DFT results

We ran PBE on tetragonal CoCuAl2 (P4/mmm) (pressure: 2.5 GPa) and found that its volume is 12 Å^3/atom. We ran PET-OMat-S (machine-learned potential) on hexagonal Pd2Sn (P63/mmc) (pressure: 10 GPa) and found that its volume is 16 Å^3/atom.